{"formula": "reaction dmbd* → CH3C(CH2)C(CH2)CH2* + H* on Ru(10-15)", "case": "dmbd: 2,3-dimethylbutadiene", "xc": "rev-vdW-DF2", "C-H distance in the transition state (breaking bond) [Å]": 1.47, "magnitude of the transition state's imaginary frequency (rigid slab) [cm-1]": 776, "net Bader charge on the adsorbate in the transition state [e]": -0.36, "zero-point correction to the forward barrier [eV]": -0.14}
{"formula": "loss of one H atom from adsorbed CHCHCHCHCHO to the Ni(111) surface, leaving CCHCHCHCHO* and H*", "xc": "rev-vdW-DF2", "remark": "not checked against measurements", "reaction energy (each species adsorbed separately) [eV]": -0.03}
{"formula": "cubic yttrium sesquioxide", "case": "Ru-on-Y substitution, on the 8a site with 6 O neighbours at a mean 2.28 Å", "xc": "DD-RSH-CAM", "emission width at 300 K (hole capture at charge 0) [eV]": 0.68}
{"formula": "single Rh adatom on Si(111), with one CH3 on each top Si atom", "case": "unreacted with the surface", "xc": "PBEsol", "remark": "the same calculation in r2SCAN+rVV10 missed its lab check; may include a change of the surface itself; an atom lies within the surface", "binding energy against the free atom (positive if bound) [eV]": 5.94}
{"formula": "Al(Me-amd)(CH3)2* → Al(CH3)2* + Me-amd* on Al/Ni-terminated NiAl(110)", "case": "Me-amd: N,N'-dimethylacetamidinate", "xc": "RPBE//rev-vdW-DF2", "remark": "this method puts whole depositions too far uphill", "reaction energy (each species adsorbed separately) [eV]": -0.17}
{"formula": "NiSi(010) (bare, space group Pnma, shortest axis b)", "case": "aniline adsorbed, 1.13 nm² cell, gas at 10 Pa", "xc": "transition-state theory on optB88-vdW//r2SCAN+rVV10", "remark": "not checked against measurements; the slab has a lower form", "log10 of the equilibrium fractional coverage by the intact molecule, ignoring reactions (250 °C)": 0.0}
{"formula": "CaAu", "sg": "Cmcm", "case": "r2SCAN structure, axes a < c < b", "xc": "PBEsol", "ballistic conductance per area (across the (111) plane) [×10¹⁵ S/m²]": 0.563}
{"formula": "(2,4-dimethylpentadienyl)(ethylcyclopentadienyl)ruthenium adsorbed on α-cristobalite SiO2(101) with 4.9 single silanols per nm²", "case": "coverage 0.61 per nm², intact", "xc": "r2SCAN+rVV10", "net Bader charge on the adsorbate [e]": 0.08, "vacuum level shift on adsorption [eV]": -0.70}
{"formula": "ordered Hf0.5Zr0.5O2", "sg": "Pc", "case": "S-on-O substitution, polar orthorhombic phase, Hf and Zr in alternate (001) planes, charge +2, on the O site with 2 Hf at 2.04 to 2.13 Å and 1 Zr at 2.17 Å, atom: Hf with 6 O at 1.97 to 2.20 Å and 1 S at 2.45 Å, 2.4 Å from the defect", "xc": "r2SCAN", "Bader charge of Hf (ground state) [e]": 2.56, "change in the Bader charge of Hf (from the perfect crystal) [e]": -0.10}
{"formula": "gas-phase reaction ZrMe(NMe2)3 → Zr(NMe2)3 + Me", "xc": "PBE0-D3(BJ)", "remark": "not checked against measurements", "bond dissociation enthalpy at 298 K [kJ/mol]": 297.9, "reaction entropy at 298 K and 1 bar [J/(mol K)]": 151}
{"formula": "bare Mo(110)", "case": "ordered monolayer of the phosphonic acid C12H27O3P (R-PO(OH)2 → RPO3H* + ½ H2, R = dodecyl), 4.09 molecules per nm², 2 per cell", "xc": "rev-vdW-DF2", "remark": "this kind of calculation missed its lab check", "monolayer thickness (from the uncoated surface's top atom to the molecules', not counting H) [Å]": 14.4}
{"formula": "reaction Ti(CH3)2Cp2(g) + 3 Al(CH3)3(g) + 13/2 H2(g) → Al3Ti(s) + 2 CpH(g) + 11 CH4(g)", "xc": "r2SCAN+rVV10//rev-vdW-DF2", "remark": "this method missed its lab check, putting depositions too far uphill", "electronic reaction energy [eV]": -7.52, "reaction free energy with each gas at 1 bar (200 °C) [eV]": -7.37, "reaction free energy with each gas at 1 bar (300 °C) [eV]": -7.55, "reaction free energy with each gas at 1 bar (400 °C) [eV]": -7.67}
{"formula": "monoclinic (P21/c) Hf0.5Zr0.5O2 where Y and Ti occupy 6.25% and 3.12% of the cation sites and compensating vacancies occupy 1.56% of the O sites", "case": "stress-free, one quasi-random Zr15Hf14Y2TiO63 cell", "xc": "PBEsol", "remark": "not checked against measurements", "mean optical permittivity": 5.09}
{"formula": "isolated neutral Li–Ti atom pair", "case": "lowest electronic state found, head-on collision, by centre-of-mass energy", "xc": "scalar-relativistic r2SCAN", "remark": "not checked against measurements; r2SCAN's free Ti atom has a configuration that isn't the lowest in CCSD(T)", "distance of closest approach (at 1 eV) [Å]": 1.760, "distance of closest approach (at 3 eV) [Å]": 1.470, "distance of closest approach (at 10 eV) [Å]": 1.149, "distance of closest approach (at 30 eV) [Å]": 0.901, "distance of closest approach (at 100 eV) [Å]": 0.629}
{"formula": "P-doped amorphous SiO2 (PSG) with eight Si atoms for every P atom (simulation cell Si32P4O74)", "case": "reaction P-O + H2O → P-OH + H-O of one molecule with one P-O bond, at one 1.56 Å bond picked for a low transition state, with the attacked P bonded to 4 O, and the leaving O to 1 P and 1 Si at an angle of 153° to the bond, in the product", "xc": "r2SCAN+rVV10", "remark": "the glass is a bond-switching model", "Bader charge of the attacked P [e]": 3.77, "Bader charge of the leaving O [e]": -1.51, "Bader charge of the molecule's O [e]": -1.45, "Bader charge of the transferred H [e]": 0.68}
{"formula": "nonpolar o-phase (Pbcn) HfO2 (010) film with 6 layers of metal ions and vacuum on both sides", "case": "indexed on a 4.9 × 5.7 × 5.2 Å cell, bare", "xc": "r2SCAN+rVV10", "remark": "the same calculation in HSE06 missed its lab check; the k-mesh can miss a band edge", "ionisation energy (from the bulk band edge, mean of both faces) [eV]": 7.83}